| Compound | Space group | System | Functional | Result | experimental value |
|---|---|---|---|---|---|
| BiO2 | C2/c | +3% biaxial strain in the (100) plane | HLE16 | calculated smallest direct gap 0.994 eV | unstrained BiO2 (monoclinic, C2/c): optical gap 2.0 eV (powder, UV-Vis diffuse reflectance) |
| ScSnCl5 | Immm | - | WC | calculated smallest direct gap 2.660 eV | - |
| NaLiZnO<sub>2</sub> | P3m1, trigonal | -3.6% [0001] uniaxial strain, lateral dimensions fixed | vdW-DF | calculated smallest direct gap 1.820 eV | - |
| CsTl<sub>2</sub>NbSe<sub>4</sub> | I-42m, tetragonal | lattice parameters set to CsTl<sub>2</sub>NbS<sub>4</sub> values | r²SCANh | calculated smallest direct gap 2.780 eV | - |
| MgSc<sub>2</sub>SnO<sub>6</sub> | R3, rhombohedral | - | QSGW | calculated smallest direct gap 6.943 eV | - |
| B<sub>2</sub>PAs | I-42d, tetragonal | +1.6% [001] uniaxial strain | DD-RSH-CAM | calculated smallest direct gap 2.135 eV | - |
| Sc<sub>3</sub>Y<sub>2</sub>Ga<sub>2</sub>N<sub>7</sub> | R3m, rhombohedral | - | EV93 | calculated smallest direct gap 1.248 eV | - |
| C<sub>18</sub>H<sub>10</sub>Cl<sub>2</sub>O<sub>2</sub>S<sub>2</sub> | P2<sub>1</sub>/c, monoclinic | - | HSE06+D3(BJ) | calculated smallest direct gap 1.922 eV; reciprocal of the direction-averaged inverse hole effective mass 2.940 m0 | - |
| SO3 | P21/c | -2% uniaxial strain along [001] | r²SCAN+D3(BJ) | calculated smallest direct gap 6.195 eV | - |
| Pb<sub>2</sub>MgSn<sub>2</sub>Te<sub>5</sub> | R-3m, rhombohedral | - | HSE06 | calculated smallest direct gap 0.811 eV | - |
| BiAsOS2 | P4/nmm | - | PBEsol+D3 | calculated smallest direct gap 0.521 eV | - |
| BeAg2SiTe4 | I-42m | - | mBEEF | calculated smallest direct gap 0.574 eV | - |
| Ba<sub>2</sub>TlSbO<sub>6</sub> | Fm-3m, cubic | -4.5% (001) biaxial strain | HSE06 | calculated smallest direct gap 1.625 eV; energy difference ΔE with respect to the unstrained lattice 57.95 meV atom⁻¹; average in-plane stress (tensile positive) -15.38 GPa | - |
| AuNCO | Cmcm, orthorhombic | - | HSE06 | calculated smallest direct gap 2.083 eV | - |
| Al<sub>2</sub>GeSe | I-42d, tetragonal | -2.4% (001) biaxial strain | DD-r²SCANH | calculated smallest direct gap 2.164 eV | - |
| Ca<sub>2</sub>LaInS<sub>4</sub> | P2/m, monoclinic | +2.4% (001) biaxial strain | SCAN+rVV10 | calculated smallest direct gap 0.840 eV | - |